Computed values

Within PBE, the (100) surface of BaAu (Fm-3m) is found to have an E_surf of 0.30 J/m^2.
KIrTe2 (R-3m, #166) was studied in HSE06, where its computed E_g^dir equals 1.73 eV.